We ran r2SCAN+rVV10 on one adsorbed silver atom on a dimerized Si(100)-(2×1) surface whose dimer atoms each carry a single chlorine atom (remark: this method missed its lab check on metal adatoms; may depend on the cell and k-mesh) and found that its adatom adsorption energy E_ads (gas-phase atom as zero, negative if bound) is -1.530 eV. We ran r2SCAN+rVV10 on an adsorbed Ru monomer on TiN(111) precovered with one monolayer of F in the positions of the next N atoms (remark: this method missed its lab check on metal adatoms; an idealized termination) and found that its adatom adsorption energy E_ads (gas-phase atom as zero, negative if bound) is -2.599 eV. When a single fluorine atom on the (110) face of tungsten is calculated with PBEsol (remark: not checked against measurements), the adatom adsorption energy E_ads (gas-phase atom as zero, negative if bound) is -5.246 eV. When one Ru atom adsorbed on the Cu(110) slab with an applied equibiaxial tensile strain of 1.5% is calculated with PBEsol (remark: the same calculation in r2SCAN+rVV10 missed its lab check on metal adatoms; the adatom is metastable, as it's lower once it enters or rearranges the surface), the adatom adsorption energy E_ads (gas-phase atom as zero, negative if bound) is -5.096 eV. We ran rev-vdW-DF2 on a single Rh adatom on unpassivated W-terminated WC(0001) (remark: the same calculation in r2SCAN+rVV10 missed its lab check on metal adatoms) and found that its adatom adsorption energy E_ads (gas-phase atom as zero, negative if bound) is -6.314 eV. We ran RPBE on a single Mo adatom on W-substituted Ru(0001) (W in 1/4 of the top layer) (remark: the same calculation in r2SCAN+rVV10 missed its lab check on metal adatoms; the added element's arrangement is assumed) and found that its adatom adsorption energy E_ads (gas-phase atom as zero, negative if bound) is -4.931 eV. When a lone ruthenium adatom on otherwise adsorbate-free β-Mo2N(001) is calculated with RPBE (remark: the same calculation in r2SCAN+rVV10 missed its lab check on metal adatoms), the adatom adsorption energy E_ads (gas-phase atom as zero, negative if bound) is -4.504 eV. We ran PBEsol on a Rh self-adatom on Rh(111) with 25 at.% Ta in the outermost layer (remark: the same calculation in r2SCAN+rVV10 missed its lab check on metal adatoms; the added element's arrangement is assumed) and found that its adatom adsorption energy E_ads (gas-phase atom as zero, negative if bound) is -5.684 eV. When a single Ir atom adsorbed on clean InP(110) is calculated with r2SCAN+rVV10 (remark: this method missed its lab check on metal adatoms; the adatom is metastable, as it's lower once it enters or rearranges the surface; it lies within the top layers, so is no ordinary adatom), the adatom adsorption energy E_ads (gas-phase atom as zero, negative if bound) is -5.162 eV. When a single titanium adatom on the clean (001) face of tetragonal W2N isostructural with β-Mo2N is calculated with rev-vdW-DF2 (remark: the same calculation in r2SCAN+rVV10 missed its lab check on metal adatoms; the adatom is metastable, as it's lower once it enters or rearranges the surface; the surface is metastable, as it has a lower form), the adatom adsorption energy E_ads (gas-phase atom as zero, negative if bound) is -5.102 eV. When a single Ru adatom on Co(0001) with Ga in a quarter of its top layer is calculated with r2SCAN+rVV10 (remark: this method missed its lab check on metal adatoms; the added element's arrangement is assumed), the adatom adsorption energy E_ads (gas-phase atom as zero, negative if bound) is -4.587 eV. We ran r2SCAN+rVV10 on a single copper atom on the (100) face of molybdenum (remark: this method missed its lab check on metal adatoms; the slab's magnetism may be an artefact) and found that its adatom adsorption energy E_ads (gas-phase atom as zero, negative if bound) is -4.122 eV.